First-principles data

| Formula | System | Theory | Remark | Result |
|---|---|---|---|---|
| Si(CH₃)₃(OC(CH₃)(CHC(CH₃)(O)))* dissociation to CH₃* + Si(CH₃)₂(OC(CH₃)(CHC(CH₃)(O)))* on the (110) facet of molybdenum | - | rev-vdW-DF2 | this method missed its lab check; it probably has a faster way to split; only an estimate, as no saddle converged | barrier height from the adsorbed reactant to the transition state 0.31 eV; apparent activation energy relative to the gas-phase reactant -3.07 eV |
| CH₃F* → CH₃* + F* on the Al-terminated Al₃Ta(110) surface | - | optB88-vdW//rev-vdW-DF2 | the same calculation in rev-vdW-DF2 missed its lab check | barrier height from the adsorbed reactant to the transition state 0.41 eV; apparent activation energy relative to the gas-phase reactant 0.10 eV |
| reaction Co(iPr-amd)* → Co(CH3CH(CH2)NC(CH3)NCH(CH3)CH3)* + H* on Co/Si-terminated CoSi(100) | iPr-amd: N,N'-diisopropylacetamidinate | r2SCAN+rVV10//rev-vdW-DF2 | the same calculation in rev-vdW-DF2 missed its lab check; the energy of spin polarization is rev-vdW-DF2's; the slab's lower magnetic state isn't used | barrier height from the adsorbed reactant to the transition state 0.98 eV |
| loss of one H atom from adsorbed CH₃N(C)CHCH₂ to the Al/Co-terminated CoAl(110) surface, leaving CH₃N(C)CHCH* and H* | - | r2SCAN+rVV10//rev-vdW-DF2 | the same calculation in rev-vdW-DF2 missed its lab check; the energy of spin polarization is rev-vdW-DF2's; the program warned about an electronic state; the slab's lower magnetic state isn't used | barrier height from the adsorbed reactant to the transition state 0.40 eV |
| surface reaction CH₃C(CH₂)O_ads → CH₃CO_ads + CH₂_ads over Cu(111) | - | optB88-vdW//rev-vdW-DF2 | the same calculation in rev-vdW-DF2 missed its lab check | barrier height from the adsorbed reactant to the transition state 1.65 eV |
| the reaction Ru(EtCp)(dmpd)* → Ru(CH3C(CH)CHC(CH2)CH3)(EtCp)* + H* on Ru(0001) precovered with 1.3 dmpd per nm² | 1.59 nm² cell, dmpd: 2,4-dimethylpentadienyl | optB88-vdW//rev-vdW-DF2 | the same calculation in rev-vdW-DF2 missed its lab check on clean surfaces' barriers | barrier height from the adsorbed reactant to the transition state 0.93 eV |
| AlH(acac)* → AlH* + acac* on Rh(111) | acac: acetylacetonate | optB88-vdW//rev-vdW-DF2 | the same calculation in rev-vdW-DF2 missed its lab check | barrier height from the adsorbed reactant to the transition state 1.80 eV |
| the reaction Al(CH3)2Cl* → Al(CH3)2* + Cl* on Al-terminated θ-CuAl2(001) | - | RPBE//rev-vdW-DF2 | - | barrier height from the adsorbed reactant to the transition state 0.37 eV; apparent activation energy relative to the gas-phase reactant -0.20 eV |
| *CH₂C(C)CH → *CH₂CC + *CH on the Si-terminated (112) facet of tetragonal-phase MoSi₂ | - | r2SCAN+rVV10//rev-vdW-DF2 | the same calculation in rev-vdW-DF2 missed its lab check; the surface itself rearranges | barrier height from the adsorbed reactant to the transition state 2.21 eV |
| the reaction P2* → 2 P* on Ir(111) | - | optB88-vdW//rev-vdW-DF2 | the same calculation in rev-vdW-DF2 missed its lab check | barrier height from the adsorbed reactant to the transition state 0.05 eV |
| splitting of adsorbed HfI₂ into adsorbed HfI and one iodine adatom on the silicon-terminated (210) face of HfSi (axis lengths b < c < a) | - | RPBE//rev-vdW-DF2 | - | barrier height from the adsorbed reactant to the transition state 0.96 eV |
| surface reaction SiCl₃CH₃_ads → CH₃_ads + SiCl₃_ads on NiSi₂(111), Si termination | - | rev-vdW-DF2 | this method missed its lab check | barrier height from the adsorbed reactant to the transition state 1.82 eV; apparent activation energy relative to the gas-phase reactant 1.41 eV |
| surface reaction Al(N(CH₃)₂)3F(ads) → Al(N(CH₃)₂)3(ads) + F(ads) on RhAl(110) with mixed Al/Rh termination | - | optB88-vdW//rev-vdW-DF2 | the same calculation in rev-vdW-DF2 missed its lab check | barrier height from the adsorbed reactant to the transition state 0.91 eV |
| loss of one Cl atom from adsorbed TiCl₃ to the N/Ti-terminated TiN(100) surface, leaving TiCl₂* and Cl* | - | RPBE//rev-vdW-DF2 | - | barrier height from the adsorbed reactant to the transition state 0.93 eV |
| the reaction CH2NH* → CH2* + NH* on Mo/N-terminated β-Mo2N(001) | - | RPBE//rev-vdW-DF2 | - | barrier height from the adsorbed reactant to the transition state 1.53 eV; apparent activation energy relative to the gas-phase reactant 0.04 eV |
| the reaction Al(N(CH3)2)2* → Al(N(CH3)2)* + N(CH3)2* on Al/Ni-terminated NiAl(110) | - | optB88-vdW//rev-vdW-DF2 | the same calculation in rev-vdW-DF2 missed its lab check | barrier height from the adsorbed reactant to the transition state 1.11 eV |